With mBJ, we obtain for Cd5HgS3Te2Se [Pm, #6] a m_h* (harmonic average over directions) of 0.401 m_e.

With revPBE, we obtain for the (11-20) surface plane of Li4NCl [R-3m, #166] (slab thickness = 3.6 Å) a VBM depth below vacuum of 2.4 eV.

Calculations on Ti4N4Cl3Br [Fmm2, #42] with PBE+D3(BJ) yield a VRH shear modulus G of 34.23 GPa, a Young's modulus (Voigt–Reuss–Hill average) of 82.34 GPa and a VRH Poisson's ratio of 0.203.

Calculations on Hf2CoAuSn2 [R3m] with DFT (LDA) yield a calculated energy band gap of 0.8 eV.

With DFT (LDA), we obtain for SnBiSbTe4 [R3m, #160] a cell volume per atom of 31 A^3/atom.

Calculations on Ti2CN [R-3m, #166] with DFT (r2SCAN) yield a density of states within about 0.4 eV of the Fermi energy of 0.293 states/eV per atom.

Calculations on Nb substituting for Zr (4-fold site) in Zr3GeO8 [I-42m] (1 in 6) with DFT-PBEsol yield a net spin magnetisation per cell of 1 μ_B and a maximum local spin moment of 0.689 μ_B.

With DFT-PBE, we obtain for Ti2PBr [P-6m2, #187] a cell volume per atom of 17 A^3/atom.

With MACE-MPA-0 (machine-learned potential), we obtain for CdHg2ZnS4 [Cm] (remark: without LO-TO splitting) a highest phonon wavenumber at q = 0 (without LO–TO splitting) of 287 cm-1.

Calculations on Li4Fe4S4TeSe3 [P3m1] with SevenNet-0 (machine-learned potential) yield a ΔE_f of -0.5 eV atom⁻¹.

With DFT-PBEsol, we obtain for a nanosheet of W3MoSTe7 [Pm, #6] (number of layers: 1) a density of states within about 0.2 eV of the Fermi energy of 0.253 states/eV per atom.

With LAK, we obtain for a B substitutional on Si (B(Si)) (site 4 of 5) in tin silicide SnSi13 [R3, #146] (substituted fraction x = 1/26) a calculated max. energy gap near E_F of 0.947 eV and a calculated occupied-unoccupied gap of 0.000 eV.

Calculations on a neutral Se vacancy (V(Se)) (site 2 of 3) in a sheet of ZrSSe (24 atoms/cell) with r2SCAN+D3(BJ) (remark: doubtful: the moment doesn't fit the electron count, so bands are partly filled on this k-mesh) yield a net spin magnetisation per cell of 0.518 μ_B and a maximum local spin moment of 0.087 μ_B.

Calculations on a sheet of CdPb3O4 [P4mm] (1 layer) with DFT (LDA) yield an electron affinity (EA) of 2.9 eV.

With DFT (r2SCAN), we obtain for the (1 0 0) surface plane of AlBP2 [C2/m, #12] (slab thickness = 11.8 Å) a specific surface energy of 0.9 J/m2.

With DFT-PBE, we obtain for Al3P2As [I-4m2, #119] a cell volume per atom of 22 A^3/atom.